Calculated properties

Ba4FePu3O12 in P-1 by r2SCAN+U => energy of formation -3.1 eV per atom
Tb2Al3Ge4 in Cmce by r2SCAN => energy of formation -0.5 eV per atom